First-principles data

Task: estimate the r²SCAN+D4 result for orthorhombic perovskite lanthanum gallate.
Answer: lowest optical phonon at the zone centre (negative if imaginary) 64.35 cm⁻¹, mean electronic relative permittivity 4.627 and long-wavelength refractive index (mean over directions) 2.151

Q: What does PET-OMat-S (machine-learned potential) give for YZn<sub>3</sub>Ru<sub>2</sub> [Cmmm] (constrained to the YZn<sub>3</sub>Co<sub>2</sub> lattice)?
A: The lowest optical phonon at the zone centre (negative if imaginary) is 64.00 cm⁻¹.

Q: What does DFT-LDA give for α-titanium [P6<sub>3</sub>/mmc] (+3% [11-20]/[1-100] shear strain)?
A: The lowest optical phonon at the zone centre (negative if imaginary) is 109.4 cm⁻¹.

Q: What does rVV10 give for ZrTaSeTe<sub>3</sub> [P3m1] ((0001) in-plane biaxial strain of +1%)?
A: The lowest optical phonon at the zone centre (negative if imaginary) is 23.84 cm⁻¹.